AM05 run on Sr2MgTe3 in P-3m1, P-3m1 order with 17% unlike pairs (remark: doubtful: it includes the strain energy of another functional's geometry) finished: relative energy vs. the P-3m1 ordering with 33% heteroatomic pairs = 4.042 meV/atom
PBEsol run on PdCo3 in #59, in the Co3Ni lattice finished: mean nearest-neighbor separation = 2.387 Å, average distance from the Pd site to its 12 nearest neighbors = 2.459 Å
HSE06 run on In2Sc2P3F3 in #5 finished: calculated minimum direct energy gap = 1.320 eV, median optical transition energy E_med = 4.258 eV
HSE06 run on FeCr3 in #194 (remark: doubtful: it relaxed to a cell whose proportions differ from the given one's by over 8%) finished: atomic volume = 11.0 Å3/atom
PET-MAD-S 1.6 (machine-learned potential) run on CdSb2 in #164 finished: atomic volume = 28.0 Å3/atom
rMS-RPBEl run on LiAg2SbSe4 in #121 finished: E_form = -0.28 eV/atom
r²SCAN+D3(BJ) run on W2V2S5Te3 in Pm, -1.5% biaxial strain in the (100) plane finished: DOS near EF (about ±0.4 eV) = 0.505 states/eV per atom, strain energy per atom = 3.294 meV/atom, direction-averaged in-plane stress σip (positive for tension) = -1.642 GPa
HSE12s run on Pt3Mg5 in #65 finished: DOS near EF (about ±0.2 eV) = 0.259 states/eV per atom
LDA run on GaInIr2Fe2Hf2 in #115 finished: DOS near EF (about ±0.4 eV) = 0.433 states/eV per atom
PBEsol run on Ba2KRbP2 in #115 finished: calculated minimum direct energy gap = 1.018 eV
SOGGA run on TiAg2Al in Fm-3m, on the lattice of TiCu2Al finished: DOS near EF (about ±0.2 eV) = 0.518 states/eV per atom, Fermi-surface average of vF = 4.540 10⁵ m/s, arithmetic mean of the Voigt and Reuss shear moduli = 66.01 GPa, aggregate Young's modulus Y (VRH) = 184.7 GPa, stiffness matrix element C11 = 320.9 GPa, stiffness matrix element C12 = 295.3 GPa
HSE06 run on Al3B4P5As2 in #44 finished: calculated bandgap = 0.56 eV
r²SCAN+D3(BJ) run on V5S2 in #139 finished: DOS near EF (about ±0.2 eV) = 0.731 states/eV per atom
r2SCAN run on Al3Cu3Ru in #160 finished: density ρ = 6.566 g/cm3, mean nearest-neighbor separation = 2.537 Å, lattice parameter a = 2.750 Å, c = 43.18 Å, average distance from the Ru site to its 12 nearest neighbors = 2.664 Å
PBEsol run on AuPd3Mg4 in #166 finished: DOS near EF (about ±0.2 eV) = 0.339 states/eV per atom
GFN1-xTB (tight binding) run on Pd8Te in #139, +0.75% axial strain in the [110] direction finished: strain energy per atom = 0.028 meV/atom, tension-positive uniaxial stress = 0.109 GPa
LDA run on Y2O2Te (yttrium oxytelluride) in #139 finished: hole effective mass mh* harmonically averaged over directions = 0.421 mₑ
PET-OMat-S (machine-learned potential) run on TaU2 in #191 finished: E_form = 0.07 eV/atom
PBEsol run on IrRuO4 in #31, (001) biaxial strain, ε = -1.2% finished: strain energy per atom = 3.059 meV/atom, direction-averaged in-plane stress σip (positive for tension) = -3.811 GPa
HSE12s run on VTe (vanadium monotelluride) in #63 finished: largest single-site spin moment (m_max) = 2.527 μB
LDA (VWN) run on CoMn5 in #189 finished: DOS near EF (about ±0.2 eV) = 1.233 states/eV per atom
r²SCAN+SOC run on SnCuSr in #194 finished: E_form = -0.45 eV/atom
r²SCAN+D3(BJ) run on CuNi2Se6 in #12 finished: DOS near EF (about ±0.2 eV) = 0.444 states/eV per atom
PBEsol run on Ni2EuSb2 in #139 finished: magnetic moment = 1.37 μB per atom